Simulation summary

We ran PBEsol+D3(BJ) on CH3Br (Cmc21) (remark: doubtful) and found that its directionally averaged hole effective mass (harmonic mean) is 2.198 m_0.
We ran r2SCAN+rVV10 on C9H5N (P-1, #2) (at p = 0.5 GPa) and found that its directionally averaged hole effective mass (harmonic mean) is 2.781 m_0.
We ran LDA on Cd4STe3 (P-43m, #215) (lattice parameters set to Hg4STe3 values) and found that its directionally averaged hole effective mass (harmonic mean) is 0.123 m_0.
We ran r2SCAN on MgHgZn8Se6Te4 (C2) (remark: doubtful) and found that its directionally averaged hole effective mass (harmonic mean) is 0.263 m_0.
We ran HISS on C5FeO5 (C2/c) (+1% biaxial strain in the (001) plane) (remark: doubtful) and found that its directionally averaged hole effective mass (harmonic mean) is 7.021 m_0.
We ran PBEsol on CaPdO3 (P63mc, #186) and found that its directionally averaged hole effective mass (harmonic mean) is 2.008 m_0.
When C6H8As2O4S (P21/m, #11) is calculated with r2SCAN+D3(BJ), the directionally averaged hole effective mass (harmonic mean) is 0.681 m_0.
When Sc4In3N7 (I4/mmm) (at 12 GPa) is calculated with LDA (remark: doubtful: the gap is so narrow that the bands may be inverted), the directionally averaged hole effective mass (harmonic mean) is 0.478 m_0.